Compound, Symmetry, System, Theory, Remark, Result
L10 NiFe, P4/mmm, "(110) surface, 7.0 Å film", GGA-PBEsol, -, γ_surf 2.76 J m⁻²
WV3O8, Pmmm, -, GGA-PBEsol, -, net spin moment 0.34 μB/atom
orthorhombic Si4 Ti1 V1, Amm2, -, rev-vdW-DF2, -, computed energy band gap 0.00 eV
trigonal ordered Cd0.25Zn0.75S(11-20) slab, P3m1, 7.8 Å thick, PBE+D3(BJ), -, electron affinity (EA) 3.49 eV
InTe (indium monotelluride), -, "(110)-oriented slab, thickness ~13 Å, Pb replacing the outermost In atoms", GGA-PBEsol, -, computed energy band gap 0.00 eV
tetragonal Fe1 Ni2 Pd1(100) slab, I4/mmm, 5.4 Å thick, EAM (force field), -, γ_surf 1.70 J m⁻²
orthorhombic ordered NiGe0.5Si0.5, Pmm2, -, GGA-PBEsol, -, formation enthalpy -0.39 eV atom⁻¹
rhombohedral ordered In0.5Ga0.5Se, R3m, "ultrathin sheet, 3L", r²SCAN, doubtful, electron affinity (EA) 4.88 eV
VO2 (vanadium dioxide), -, "(100)-oriented slab, thickness ~11 Å, Se replacing the outermost O atoms", RPBE, -, DOS near E_F (about ±0.2 eV) 0.472 states/eV per atom; spin polarization near the Fermi level 79.40 %; largest atomic spin magnetic moment 1.320 Bohr magnetons
Ba2PbAs2, Cmc21, -, MACE-MPA-0 (machine-learned potential), -, compression modulus 31 GPa
InGa2AsP2, Cc, -, r²SCAN, -, electron effective mass 0.09 mₑ
TaC (tantalum carbide), -, "(001)-oriented slab, around 9 Å in thickness", r²SCAN, -, WF 3.42 eV
monoclinic Mo3 S2 Se6 W1, Cm, -, r²SCAN+D3(BJ), -, cell parameter a 26.41 Å; b-axis lattice constant 3.266 Å; lattice constant c 5.656 Å
HfTiC2, R-3m, "neutral Hf vacancy, 28-atom cell, from the pure elements", r²SCAN+rVV10, doubtful: it includes the strain energy of another functional's geometry, ΔE_f 9.50 eV
trigonal Al1 Ga5 N6, P3m1, "neutral interstitial Cu, 48 atoms per supercell, pure elements as reference", GGA-PBEsol, doubtful, ΔE_f 5.63 eV
BeGeAsP, Pm, "neutral Be-on-Ge antisite (site 2 of 2), 32-atom cell, from the pure elements", WC, doubtful: it includes the strain energy of another functional's geometry, ΔE_f 0.59 eV
tetragonal Ba1 Ca1 O8 W2, I-4, -, optB86b-vdW, doubtful, electron effective mass 2.11 mₑ
tetragonal ordered Al0.5Ga0.5Sb, P-4m2, -, GGA-PBE, -, highest Gamma-point phonon wavenumber of the calculated cell 315.8 cm-1; ΔE_mix vs. F-43m GaSb and F-43m AlSb 3.558 meV/atom
cubic Ni1 Si1 V1, F-43m, -, MACE-MPA-0 (machine-learned potential), -, V/N 13.7 Å^3/atom
NiCoSi4, R-3m, "(11-20) surface, 3.8 Å film", GGA-PBE, -, average nearest-neighbor distance ⟨d_NN⟩ 2.301 Å; separation of the film's two opposite outermost atomic planes 2.102 Å; minimum interatomic distance 2.286 Å
rhombohedral Cs2O (cesium oxide), R-3m, "(11-20) surface plane, 8.5 Å thick", GGA-PBE, -, ionization energy 2.04 eV
orthorhombic Mo3 Nb1 S8, Pmm2, "P substituting for S (site 3 of 4), P doping level: 3.12%", r²SCAN, doubtful, DOS near E_F (about ±0.4 eV) 0.275 states/eV per atom
tetragonal Cu1 O2 Sn1, P4mm, "Mg substituting for Cu, 1 out of 8", SevenNet-0 (machine-learned potential), doubtful: it includes the strain energy of another functional's geometry, substitution energy -3.40 eV
Sn2GeSi5, Cmm2, -, LDA, -, computed largest spacing between adjacent energy levels near the Fermi level 0.218 eV; computed E_gap (HOMO-LUMO) 0.218 eV